Calculated properties

1. Gd3BiO3(100) with a diplatinum silicide (100) overlayer: r2SCAN+rVV10 with HSE06 band edges (remark: this method failed a lab check: a barrier's change between two metals on one substrate; 4f levels left out) ΦBn 1.09 eV, ΦBp -0.467 eV